{"compound": "yttrium tin telluride Y5SnTe5", "space_group": "C2/m, #12", "system": "compare: mixture", "method": "LDA against the same mixture relaxed again", "LDA decomposition energy (compound minus competing-phase mixture) [meV atom⁻¹]": -14}